[r2SCAN] Ti3V2P3 in P63/mcm: reflectivity for light of wavelength 450 nm = 50 %, reflectivity for light of wavelength 550 nm = 55 %, reflectivity for light of wavelength 633 nm = 60 %, reflectivity for light of wavelength 650 nm = 59 %
[r2SCAN] SrNiPtSi2 in I-4m2: reflectivity for light of wavelength 450 nm = 38 %, reflectivity for light of wavelength 550 nm = 37 %, reflectivity for light of wavelength 633 nm = 46 %, reflectivity for light of wavelength 650 nm = 50 %
[r2SCAN] Y2ScRu2 in Immm: reflectivity for light of wavelength 450 nm = 54 %, reflectivity for light of wavelength 550 nm = 54 %, reflectivity for light of wavelength 633 nm = 54 %, reflectivity for light of wavelength 650 nm = 54 %
[r2SCAN] CuAl4 in I4/m: reflectivity for light of wavelength 450 nm = 81 %, reflectivity for light of wavelength 550 nm = 74 %, reflectivity for light of wavelength 633 nm = 75 %, reflectivity for light of wavelength 650 nm = 76 %
[r2SCAN] Ta3GeB2 in P63/mmc: reflectivity for light of wavelength 450 nm = 48 %, reflectivity for light of wavelength 550 nm = 51 %, reflectivity for light of wavelength 633 nm = 54 %, reflectivity for light of wavelength 650 nm = 55 %
[r2SCAN] Sr2Pt4ZnAs3 in P-4m2: reflectivity for light of wavelength 450 nm = 43 %, reflectivity for light of wavelength 550 nm = 51 %, reflectivity for light of wavelength 633 nm = 49 %, reflectivity for light of wavelength 650 nm = 50 %
[r2SCAN] Ir3Sn4 in R-3m: reflectivity for light of wavelength 450 nm = 42 %, reflectivity for light of wavelength 550 nm = 47 %, reflectivity for light of wavelength 633 nm = 49 %, reflectivity for light of wavelength 650 nm = 49 %
[r2SCAN] Sr2Al3Si4 in Cmce: reflectivity for light of wavelength 450 nm = 59 %, reflectivity for light of wavelength 550 nm = 61 %, reflectivity for light of wavelength 633 nm = 61 %, reflectivity for light of wavelength 650 nm = 61 %
[r2SCAN] Mg2Zn in P-62m: reflectivity for light of wavelength 450 nm = 86 %, reflectivity for light of wavelength 550 nm = 86 %, reflectivity for light of wavelength 633 nm = 85 %, reflectivity for light of wavelength 650 nm = 85 %
[r2SCAN] Ni9Sn2S2 in I-4m2: reflectivity for light of wavelength 450 nm = 49 %, reflectivity for light of wavelength 550 nm = 61 %, reflectivity for light of wavelength 633 nm = 69 %, reflectivity for light of wavelength 650 nm = 69 %
[r2SCAN] Ba2Pd5Sb in I4mm: reflectivity for light of wavelength 450 nm = 39 %, reflectivity for light of wavelength 550 nm = 46 %, reflectivity for light of wavelength 633 nm = 49 %, reflectivity for light of wavelength 650 nm = 49 %
[r2SCAN] KAu3In4 in P4/mmm: reflectivity for light of wavelength 450 nm = 66 %, reflectivity for light of wavelength 550 nm = 76 %, reflectivity for light of wavelength 633 nm = 78 %, reflectivity for light of wavelength 650 nm = 78 %
[r2SCAN] SrAu6In4 in P-6: reflectivity for light of wavelength 450 nm = 61 %, reflectivity for light of wavelength 550 nm = 66 %, reflectivity for light of wavelength 633 nm = 74 %, reflectivity for light of wavelength 650 nm = 75 %
[r2SCAN] Ti8Cu3Ag in P4/mmm: reflectivity for light of wavelength 450 nm = 57 %, reflectivity for light of wavelength 550 nm = 62 %, reflectivity for light of wavelength 633 nm = 61 %, reflectivity for light of wavelength 650 nm = 61 %
[r2SCAN+rVV10] Y8P3Te3S in R-3m: reflectivity for light of wavelength 450 nm = 29 %, reflectivity for light of wavelength 550 nm = 28 %, reflectivity for light of wavelength 633 nm = 29 %, reflectivity for light of wavelength 650 nm = 31 %
[r2SCAN] Nb2NiGa3 in P63/mmc: reflectivity for light of wavelength 450 nm = 49 %, reflectivity for light of wavelength 550 nm = 54 %, reflectivity for light of wavelength 633 nm = 53 %, reflectivity for light of wavelength 650 nm = 52 %
[r2SCAN] La3Zn2Ga3 in Cmcm: reflectivity for light of wavelength 450 nm = 57 %, reflectivity for light of wavelength 550 nm = 58 %, reflectivity for light of wavelength 633 nm = 57 %, reflectivity for light of wavelength 650 nm = 56 %
[r2SCAN] ZrTi2S in Pnma: reflectivity for light of wavelength 450 nm = 54 %, reflectivity for light of wavelength 550 nm = 54 %, reflectivity for light of wavelength 633 nm = 55 %, reflectivity for light of wavelength 650 nm = 55 %
[r2SCAN] BaCa2Pd2 in C2/m: reflectivity for light of wavelength 450 nm = 41 %, reflectivity for light of wavelength 550 nm = 44 %, reflectivity for light of wavelength 633 nm = 52 %, reflectivity for light of wavelength 650 nm = 53 %
[r2SCAN] CaAuIn in P63/mmc: reflectivity for light of wavelength 450 nm = 55 %, reflectivity for light of wavelength 550 nm = 59 %, reflectivity for light of wavelength 633 nm = 58 %, reflectivity for light of wavelength 650 nm = 63 %
[r2SCAN] LiNb2O5 in Cmcm: reflectivity for light of wavelength 450 nm = 7 %, reflectivity for light of wavelength 550 nm = 7 %, reflectivity for light of wavelength 633 nm = 49 %, reflectivity for light of wavelength 650 nm = 53 %
[r2SCAN] Tb2Ni2Al in Immm: reflectivity for light of wavelength 450 nm = 55 %, reflectivity for light of wavelength 550 nm = 56 %, reflectivity for light of wavelength 633 nm = 55 %, reflectivity for light of wavelength 650 nm = 56 %
[r2SCAN] Y2Au4CdIn in P4/mmm: reflectivity for light of wavelength 450 nm = 47 %, reflectivity for light of wavelength 550 nm = 73 %, reflectivity for light of wavelength 633 nm = 77 %, reflectivity for light of wavelength 650 nm = 78 %
[r2SCAN] Ti6BP2 in P-62m: reflectivity for light of wavelength 450 nm = 41 %, reflectivity for light of wavelength 550 nm = 55 %, reflectivity for light of wavelength 633 nm = 60 %, reflectivity for light of wavelength 650 nm = 60 %
[r2SCAN] Ca3Cu2In4 in C2/m: reflectivity for light of wavelength 450 nm = 48 %, reflectivity for light of wavelength 550 nm = 65 %, reflectivity for light of wavelength 633 nm = 68 %, reflectivity for light of wavelength 650 nm = 67 %
[r2SCAN] NiPt5Ag2 in I4/mmm: reflectivity for light of wavelength 450 nm = 64 %, reflectivity for light of wavelength 550 nm = 68 %, reflectivity for light of wavelength 633 nm = 72 %, reflectivity for light of wavelength 650 nm = 72 %
[r2SCAN+rVV10] Y2ScZrSb4 in P2/m: reflectivity for light of wavelength 450 nm = 40 %, reflectivity for light of wavelength 550 nm = 44 %, reflectivity for light of wavelength 633 nm = 42 %, reflectivity for light of wavelength 650 nm = 42 %
[r2SCAN] Sc8CAs3Se4 in R-3m: reflectivity for light of wavelength 450 nm = 34 %, reflectivity for light of wavelength 550 nm = 34 %, reflectivity for light of wavelength 633 nm = 32 %, reflectivity for light of wavelength 650 nm = 32 %
[r2SCAN] ThRe4P2 in Cmmm: reflectivity for light of wavelength 450 nm = 56 %, reflectivity for light of wavelength 550 nm = 52 %, reflectivity for light of wavelength 633 nm = 52 %, reflectivity for light of wavelength 650 nm = 52 %
[r2SCAN] Ba2PdPt3Zn4 in P-4m2: reflectivity for light of wavelength 450 nm = 49 %, reflectivity for light of wavelength 550 nm = 50 %, reflectivity for light of wavelength 633 nm = 60 %, reflectivity for light of wavelength 650 nm = 61 %
[r2SCAN] BaPd3Ga2 in P6/mmm: reflectivity for light of wavelength 450 nm = 44 %, reflectivity for light of wavelength 550 nm = 60 %, reflectivity for light of wavelength 633 nm = 64 %, reflectivity for light of wavelength 650 nm = 64 %
[r2SCAN] MgHf2Zr6 in P-6m2: reflectivity for light of wavelength 450 nm = 54 %, reflectivity for light of wavelength 550 nm = 55 %, reflectivity for light of wavelength 633 nm = 58 %, reflectivity for light of wavelength 650 nm = 60 %